Formula & Case & Functional & Remark & Result \\
\hline
F-decorated Si dangling-bond defect (two Si-Si back bonds, one Si-O back bond) close to the Si(001)-HfSiO4 interface & 0.7 Å deep in Si, interface 1, top HfSiO4/Si(001) interface & HISS & one site in one model; the site was built around H, so may be tight; a lower structure may be missing; not checked against measurements & passivation reaction energy referenced to molecular F2 (EF at Si mid-gap, negative = exothermic) -5.51 eV; energy of the passivation reaction consuming HF and liberating 1/2 H2, for a Fermi level in the middle of the Si gap (negative values exothermic) -2.47 eV \\
F-containing O vacancy near the interface of Al2O3 on an In-terminated InP(001) surface & 0.1 Å into the amorphous Al2O3 from interface 1, the upper cation-terminated (001) face of InP against Al2O3 & r²SCAN & one site in one model; includes a wider rearrangement of the stack; not checked against measurements & energy of reaction for passivation, with the atomic chemical potential fixed by F2 molecules and EF at the centre of the InP band gap (negative if energy is released) -5.76 eV; passivation energy using HF, liberating 1/2 H2, negative when exothermic, with EF at gap centre of InP -2.94 eV \\
near-interfacial C DB (three back bonds to Si) with added F in a stack of SiO2 on (11-20)-face 4H-SiC & 0.9 Å from interface 2, 4H-SiC side & HSE06 & one site in one model; the site was built around H, so may be tight; a lower structure may be missing; not checked against measurements & ΔE_pass (molecular F2 reference, EF at 4H-SiC midgap, negative if exothermic) -2.26 eV; energy of passivation by HF with release of 1/2 H2 (exothermic if negative), Fermi level at mid-gap of 4H-SiC 0.64 eV \\
N on O's site with added F near the interface of amorphous HfO2 on amorphous In2O3 & 5.5 Å into the amorphous In2O3 from interface 1 & HISS & one site in one model; includes a wider rearrangement of the stack; an unsure charge correction; its depth differs with its charge; not checked against measurements & passivation energy with respect to molecular F2 for EF at midgap of amorphous In2O3 (exothermic < 0) -2.63 eV; DFT reaction energy of HF passivation with 1/2 H2 by-product, EF at mid-gap in amorphous In2O3 (negative values exothermic) 0.41 eV \\
N-for-O substitution with extra F near the interface of a-SiO2 capping a-InGaZnO4 (model 2) & a-InGaZnO4 side of interface 1, d = 3.5 Å & HISS & one site in one model; includes a wider rearrangement of the stack; an unsure charge correction; not checked against measurements & passivation energy with respect to molecular F2 for EF at midgap of amorphous InGaZnO4 (exothermic < 0) -2.13 eV; DFT reaction energy of HF passivation with 1/2 H2 by-product, EF at mid-gap in amorphous InGaZnO4 (negative values exothermic) 0.91 eV \\
N vacancy plus F close to the interface between Al2O3 and the (0001) face of GaN & N-face GaN(000-1)/Al2O3, interface no. 2, 0.9 Å on the GaN side & HSE06 & one site in one model; not checked against measurements & energy of reaction for passivation, with the atomic chemical potential fixed by F2 molecules and EF at the centre of the GaN band gap (negative if energy is released) -4.58 eV; passivation energy using HF, liberating 1/2 H2, negative when exothermic, with EF at gap centre of GaN -1.68 eV \\
F-decorated V_As near the interface between Al2O3 and cation-terminated In0.5Ga0.5As(001) & 7.9 Å below interface 1 on the In0.5Ga0.5As side, top Al2O3/cation-terminated In0.5Ga0.5As(001) interface & HSE06 & one site in one model; not checked against measurements & energy of reaction for passivation, with the atomic chemical potential fixed by F2 molecules and EF at the centre of the In0.5Ga0.5As band gap (negative if energy is released) -3.75 eV; passivation energy using HF, liberating 1/2 H2, negative when exothermic, with EF at gap centre of In0.5Ga0.5As -0.84 eV \\
Ga dangling bond with N_3 back-bonding and an added F, near the Si3N4/GaN interface on the polar faces & Ga-face GaN(0001)/Si3N4, interface no. 1, 0.6 Å on the GaN side & HISS & one site in one model; the site was built around H, so may be tight; a lower structure may be missing; not checked against measurements & energy of reaction for passivation, with the atomic chemical potential fixed by F2 molecules and EF at the centre of the GaN band gap (negative if energy is released) -4.20 eV; passivation energy using HF, liberating 1/2 H2, negative when exothermic, with EF at gap centre of GaN -1.16 eV \\
near-interface N vacancy complexed with 2 F atoms at Al2SiO5/GaN(0001) & Ga-face GaN(0001)/Al2SiO5, interface no. 1, 1.5 Å on the GaN side & r²SCAN & one site in one model; the defect moves or rebonds away from this site; includes a wider rearrangement of the stack; not checked against measurements & energy of reaction for passivation, with the atomic chemical potential fixed by F2 molecules and EF at the centre of the GaN band gap (negative if energy is released) -6.27 eV; passivation reaction energy (negative if exothermic) from 2 HF, releasing H2 (Fermi level at mid-gap of GaN) -0.63 eV \\
SiO2 layer on Si0.75Ge0.25(001) strained to match silicon in-plane & Si dangling bond (backed by two Si and one Ge, a centre of the Pb family) with added F near the interface, within Si0.75Ge0.25, 0.9 Å from interface no. 1 & HSE06 & one site in one model; the site was built around H, so may be tight; a lower structure may be missing; not checked against measurements & energy of reaction for passivation, with the atomic chemical potential fixed by F2 molecules and EF at the centre of the Si0.75Ge0.25 band gap (negative if energy is released) -4.84 eV; passivation energy using HF, liberating 1/2 H2, negative when exothermic, with EF at gap centre of Si0.75Ge0.25 -1.94 eV \\